Simulation summary

According to rev-vdW-DF2, Mo₂V₉ (space group C2/m) has a D(E) averaged from about 0.4 eV below to about 0.4 eV above EF of 1.351 states/eV per atom.

According to rVV10, SnCs₂Br₂Cl₄ (space group I4/mmm) has a calculated highest occupied to lowest unoccupied eigenvalue gap of 1.936 eV.

At the PET-MAD-S 1.6 (machine-learned potential) level, Al₅InSb₅As (space group Pm) shows a V/N of 29.3 Å^3/atom.

At the r²SCAN level, TiCu2 (space group P6/mmm) shows a D(E) averaged from about 0.2 eV below to about 0.2 eV above EF of 0.652 states/eV per atom and a mean Fermi speed of 4.335 10⁵ m/s.

According to PBEsol, the (110) surface plane of Hf₃SiN (space group Cmcm) (6.4 Å slab) has a D(E) averaged from about 0.2 eV below to about 0.2 eV above EF of 0.882 states/eV per atom.

According to vdW-DF-C09, the (101) surface plane of CoNb₄As (space group P4/mcc) (5.9 Å slab) has a calculated band gap Eg of 0.00 eV.

At the HISS level, the (100) surface of TaNb2Ru5 (space group Pbam) (5.4 Å film) shows a WF of 4.20 eV.

According to WC, Y4AgZn (space group P4/mmm) has a D(E) averaged from about 0.2 eV below to about 0.2 eV above EF of 1.409 states/eV per atom.